Simulation summary

- WTiSi2C4 (space group P3m1), (11-20) surface, 4.7 Å film: DFT-PBEsol surface energy 2.3 J/m²